Calculated properties

According to DFT-r2SCAN, CuCNSe [P63mc, hexagonal] has a formation enthalpy of 0.21 eV/atom.
At the r2SCAN+rVV10 level, Fe4Pt3Pd [Pmmm, orthorhombic] shows a calculated E_g of 0.00 eV.
According to DFT-r2SCAN, SrAg3Ga [I4mm, tetragonal] has a volume per atom of 22.7 Å³ per atom.
At the DD-r2SCANH level, Cs2RbTl3I6 [C2/m, monoclinic] shows a calculated minimum direct energy gap of 4.863 eV.
At the SevenNet-l3i5+D3(BJ) (machine-learned potential) level, Sr2SiPtO6 [I4/m, tetragonal] shows a volume per atom of 11.3 Å³ per atom.
At the MACE-MPA-0 (machine-learned potential) level, LaPdGaSi [Cmcm, orthorhombic] (remark: without LO-TO splitting) shows a highest Γ-point phonon frequency of 257 1/cm.
At the MS-B86bl level, Mo4CuGeC2 [P-6m2, hexagonal] (on the lattice of Mo4AuGeC2) shows a mean density of states in a window of roughly ±0.2 eV centred on E_F of 0.602 states/eV per atom.
At the DFT-HSE06 level, CaCoCu4O6 [Pmm2] (remark: doubtful) shows a magnetic moment of 0.08 μB per atom.
According to DFT-PBEsol, Cu3ZnAl2 [Immm, orthorhombic] has a volume per atom of 12.7 Å³ per atom.
At the DFT-PBEsol level, NbV5 [Cmmm, orthorhombic] shows a mean density of states in a window of roughly ±0.2 eV centred on E_F of 1.656 states/eV per atom, a Voigt–Reuss–Hill shear modulus of 34.60 GPa, an E_VRH of 97.86 GPa, a Hill-averaged Poisson ratio of 0.414, a longitudinal sound speed in the polycrystalline material of 5.813 km s⁻¹ and a polycrystalline transverse sound velocity of 2.224 km s⁻¹.
According to vdW-DF-cx, PtCoCu2Al6 [P3m1, trigonal] (remark: doubtful: it includes the strain energy of another functional's geometry) has a formation enthalpy of -0.45 eV/atom.
According to DFT-PBEsol, fcc NpH2 (+0.8% biaxial strain in the (001) plane) (remark: not the ground state; doubtful) has a mean density of states in a window of roughly ±0.2 eV centred on E_F of 1.478 states/eV per atom.